| compound | space group | system | theory | remark | result |
|---|---|---|---|---|---|
| SrMgYWO6 | Cm | - | PBEsol | without LO-TO splitting | top optical phonon 767 cm⁻¹ |
| GaAl4As4Sb | Imm2 | - | PBEsol | - | bulk modulus 67 GPa |
| Ta5Mo2 | R-3m | - | PBEsol | without LO-TO splitting | top optical phonon 221 cm⁻¹ |
| Ag4SeS3 | Pm | - | PBEsol | - | volume 19 Å³ per atom |
| CaBiAsO6 | P312 | -0.5% biaxial strain in the (11-20) plane | RS-DDH | - | theoretical band gap 4.0 eV |
| MgAt2 | P4_2/nmc | - | HLE17 | doubtful | hole mass (harmonic mean over directions) 1.696 m_e |
| Ca3HfZr2Sb6 | Cm | - | HSE06 | - | volume 28 Å³ per atom |
| ReAlGe | P4/nmm | - | r2SCAN-L | - | energy of formation -0.2 eV per atom |
| TiPtSi | F-43m | at 3 GPa | PBEsol on HSE06 bands + SOC | - | electron mobility at 300 K (mean over directions) 265.3 cm²/(V s); hole mobility at 300 K (mean over directions) 66.49 cm²/(V s) |
| GeSb2Se4 | R-3m | at 1.5 GPa | LDA | - | volume 24 Å³ per atom |
| Cu3Ni3Sn2 | Fmmm | +3% biaxial strain in the (100) plane, other dimensions held | PET-OMat-S (machine-learned potential) | - | lowest optical phonon at the zone centre (negative if imaginary) 41.54 cm⁻¹ |
| Ni2CuAl | I-4m2 | - | r2SCAN+rVV10 | - | resistivity times mean free path, ρλ (in the basal plane) 11.86 10⁻¹⁶ Ω m²; resistivity times mean free path, ρλ (along c) 5.800 10⁻¹⁶ Ω m² |
| Nb3MoRu2 | Cmmm | +1.5% biaxial strain in the (001) plane, other dimensions held | r2SCAN | - | density of states within about 0.2 eV of the Fermi level 0.708 states/eV per atom; energy relative to the unstrained cell 12.18 meV/atom; mean in-plane stress, positive in tension 7.838 GPa |
| Mo2Cr3Fe | R-3m | - | HSE06 | - | lowest optical phonon at the zone centre (negative if imaginary) 103.7 cm⁻¹ |
| FeCuC5N6O | I4mm | +1.2% biaxial strain in the (001) plane | DSH | - | theoretical band gap 6.5 eV |
| Y10PN | P2/m | +2% biaxial strain in the (001) plane | HSE06 | - | density of states within about 0.4 eV of the Fermi level 1.023 states/eV per atom; energy relative to the unstrained cell 8.802 meV/atom; mean in-plane stress, positive in tension 2.247 GPa |